Simulation summary

tetragonal GaCu₂Zn in P4/mmm
functional: DFT-PBE
Debye characteristic temperature from elastic data: 255.6 K